At the r2SCAN+rVV10 level, rhombohedral Np3LiRb4S8 (space group R-3m) shows a μ0M of 0.27 T and a spin polarisation at the Fermi level of 100 %.